Task: estimate the r²SCAN result for trigonal NaK3TeSeO8 (P3m1, trigonal) (remark: doubtful: the cell and its end members may not have kept one structure).
Answer: excess enthalpy over a mechanical mixture of P-3m1 K3NaSe2O8 and P-3m1 K3NaTe2O8 5.898 meV/atom